{"formula": "Mo(110) slab with a p(2×1) array of O adatoms in threefold-coordinated hollows (½ monolayer)", "case": "Cl atom (bonded to 3 Mo of the surface) of adsorbed atomic Cl, adsorbed at a surface density of 0.89 × 10¹⁴ per cm²", "xc": "r²SCAN+rVV10", "distance from Cl to the nearest surface Mo atom [angstrom]": 2.47, "largest Cl(adsorbate)–Mo(surface) bond distance [angstrom]": 2.65, "height above the topmost non-hydrogen atom of the adsorbate-free surface [angstrom]": 0.8}